First-principles data

We ran DFT-LDA on SiSn in Imm2 and found that its unit-cell edge length a is 4.163 Å, its lattice parameter b is 4.214 Å, its unit-cell parameter c is 17.85 Å, its calculated density is 4.670 g/cm3, its average nearest-neighbor distance ⟨d_NN⟩ is 2.516 Å and its shortest distance between non-H atoms is 2.416 Å.

We ran DFT (PBEsol) on a (101)-oriented surface of C11b WSi2 (9.0 Å thick layer) and found that its density of states N(E) averaged over approximately E_F ± 0.2 eV is 0.452 states/eV per atom.

When a (001)-oriented surface of ReSTe in F-43m (10.2 Å thick layer) is calculated with PET-OMAD-S (machine-learned potential), the surface energy γ is 0.55 J m-2.

When Sb2S3 in Pnma is calculated with PBE+D3(BJ), the enthalpy of formation is -0.40 eV per atom. When it is measured, the formation enthalpy is -141.8 kJ/mol (298 K).